DFT results

compound & system & functional & remark & result \\
\hline
RuO* → Ru* + O* on Ru(0001) & - & harmonic transition-state theory on RPBE//rev-vdW-DF2 & - & lg(k_fwd/s⁻¹) at 200 °C 5.3; lg(k_fwd/s⁻¹) at 300 °C 6.5; lg(k_fwd/s⁻¹) at 400 °C 7.3; log10 kb (s⁻¹ per site, unit coverages) at 300 °C 6.0 \\
dissociation of adsorbed N₂ into 2 N adatoms on Mo(110) with NH preadsorbed at 12.5 nm⁻² & supercell area of 1.12 nm² & harmonic transition-state theory on r2SCAN+rVV10//rev-vdW-DF2 & the same calculation in rev-vdW-DF2 missed its lab check on clean surfaces' barriers; the layer rearranges into a higher form than its reference, and a lower one may exist & lg(k_fwd/s⁻¹) at 200 °C 1.0; lg(k_fwd/s⁻¹) at 300 °C 2.9; lg(k_fwd/s⁻¹) at 400 °C 4.3; log10 kb (s⁻¹ per site, unit coverages) at 300 °C -13.4; log10 of the probability of reaction per impinging gas molecule at 300 °C, provided the layer does not block it -7.6 \\